MgCo5(P2O7)4 (P-1) / r²SCAN+U / G: 24.4 GPa / Young's modulus E: 62.2 GPa / Poisson's ratio ν: 0.27 / theoretical density: 3.04 g/cc / bulk modulus −V(∂P/∂V): 40.3 GPa / universal elastic anisotropy (AU): 1.2
PuP4O12 (P-1) / r²SCAN shifted to the HSE06 gap / refractive index in the long-wavelength limit: 1.68 / high-frequency dielectric constant: 2.83 / refractive index at 589 nm: 1.71 / long-wavelength birefringence: 0.062 / birefringence at a wavelength of 589 nm: 0.077 / reciprocal dispersive power: 28